Calculations on a tetragonal Nb$_{16}$N$_{17}$(001) slab (space group I$\bar{4}$m2, no. 119) (slab: large) with RPBE yield an adsorption energy of CO by RPBE of -0.01 eV. With HSE06, we obtain for cubic AcSb (space group Fm$\bar{3}$m, no. 225) a computed band gap of 0.10 eV. Calculations on trigonal Bi$_2$Ti$_2$N (space group P$\bar{3}$m1, no. 164) with r2SCAN yield a bulk modulus of 53 GPa. Calculations on tetragonal WO$_3$ (tungstic oxide) (space group P4/nmm, no. 129) with r2SCAN yield a bulk modulus of 165 GPa. As measured, WO3 (P21/c) has a bulk modulus of 27 GPa. With r2SCAN+rVV10, we obtain for LaRh2As (space group Pnma) a volume of 18.5 Å³ per atom. Calculations on rhombohedral Gd$_5$Ba$_2$Sb$_3$Te$_4$ (space group R$\bar{3}$m, no. 166) with r2SCAN (remark: the magnetic order is undecided) yield a net moment of 0.00 μB per atom. Calculations on cubic ordered Hg$_{0.25}$Cd$_{0.75}$S (space group P$\bar{4}$3m, no. 215) with r2SCAN+rVV10 yield an energy of formation of -0.64 eV per atom. With r2SCAN, we obtain for an orthorhombic NiSr$_2$O$_4$(010) slab (space group Pnma, no. 62) (remark: perhaps lowered by a distortion) a surface energy of 0.69 J/m². With r2SCAN, we obtain for Rh3Au3Zn4 (space group Pmma) a density of 13.15 g/cm³, a cohesive energy of 3.53 eV/atom and a states at Fermi level of 0.25 per eV per atom. With r2SCAN, we obtain for Sr2(AsO4)Cl (space group Pbcm) a bulk modulus of 55 GPa. Calculations on RbBa2AsO (space group Pnma) with r2SCAN+rVV10 yield a shear modulus of 14 GPa and a Young's modulus of 38 GPa. Calculations on cubic Be$_{24}$Zn$_7$SiTe$_{32}$ (space group P$\bar{4}$3m, no. 215) with r2SCANh yield a net moment of 0.00 μB per atom. Calculations on LaY2O4 (space group R-3m) with r2SCAN yield a bulk modulus of 144 GPa. Calculations on a hexagonal Ta$_3$In$_2$S$_6$(0001) slab (space group P$\bar{6}$2m, no. 189) with r2SCAN+rVV10 yield a surface energy of 0.20 J/m². With r2SCAN+rVV10, we obtain for Pd9Se (space group P4/nmm) (remark: the magnetic order is undecided) a largest atomic moment of 0.45 μB, a magnetisation of 0.17 T, a size of the spin polarisation at Fermi level of 52 % and a lead of parallel spins over the best other order of 0.0 meV per magnetic atom. With r2SCAN+rVV10, we obtain for trigonal TiPbI$_6$ (space group P$\bar{3}$1c, no. 163) a density of 5.29 g/cm³, an energy above competing phases of 21 meV/atom and a cohesive energy of 2.87 eV/atom.